First-principles data

| compound | space group | system | theory | remark | magnetization M [Bohr magnetons per atom] |
|---|---|---|---|---|---|
| vanadium tantalum oxide VTaO4 | P-4m2 | lattice fixed to that of LuTaO4 | DFT-PBE | - | 0.33 |
| Co-Pd-Ni compound CoPd2Ni | P4/mmm | - | BLYP | - | 0.82 |
| manganese oxide MnO2 | I4_1/amd | - | DFT-PBE | not the ground state | 1.00 |
| MnPSe3 | - | two-dimensional crystal | rSCAN | not the ground state | 0.98 |